r²SCAN gives rhombohedral yttrium selenide (Y₈Se₃) [R-3m] a ΔHf of -1.05 eV per atom.
HSE06 gives rhombohedral Sc₂SbSe [R-3m] (remark: doubtful: it includes the strain energy of another functional's geometry) a ΔHf of -1.43 eV per atom.
PBEsol gives rhombohedral Ag₂Au₅ intermetallic [R-3m] a ΔHf of -0.03 eV per atom.
PBEsol predicts that rhombohedral magnesium cadmium mercury sulfide (MgCd₂Hg₂S₅) [R3m] (under 2 GPa) has an electron band mass of 0.07 m0.
SevenNet-0 (machine-learned potential) gives Ga2AlB2As5 [R3m] (R3m order with 30% unlike pairs) a Hill-averaged shear modulus GH of 32.27 GPa, an isotropic Young's modulus in the Voigt–Reuss–Hill (VRH) scheme of 84.20 GPa, an elastic stiffness coefficient c11 of 113.3 GPa, an elastic stiffness coefficient c12 of 48.26 GPa, an elastic stiffness coefficient c13 of 43.69 GPa and an elastic stiffness coefficient c33 of 153.0 GPa.
LDA predicts that monoclinic NaH₂I [P2₁/m] (remark: without LO-TO splitting) has a highest Γ-point phonon frequency of 3960 cm^-1.
r²SCAN predicts that tetragonal copper gold gallium selenide (Cu₂AuGaSe₄) [I-42m] (ε_biax = -1% in the (100) plane) has a computed VBM–CBM gap of 0.00 eV.
r²SCAN+D3(BJ)-ATM predicts that triclinic C₁₈H₁₀Cl₂O₂S₂ [P-1] (remark: doubtful) has an electron band mass of 5.65 m0.
r²SCAN+D3(BJ) gives trigonal VMo₃S₇Se [P3m1] a density of states N(E) averaged over approximately EF ± 0.4 eV of 0.104 states/eV per atom, a spin polarization near the Fermi level of -45.62 % and a maximum site-projected spin moment of 0.955 Bohr magnetons.
PBEsol gives tetragonal rubidium magnesium arsenide (RbMg₄As₃) [P4/mmm] an electron band mass of 0.36 m0.
SCAN gives Ti5Ru3 [P4/mmm] a density of states N(E) averaged over approximately EF ± 0.2 eV of 0.722 states/eV per atom.
PBEsol gives tetragonal Zr₄N₂O₅ [I4cm] (ε_biax = +2% in the (110) plane) a ΔE vs. the undeformed cell of 11.11 meV/atom and a mean in-plane stress σ∥ (positive = tensile) of 7.385 GPa.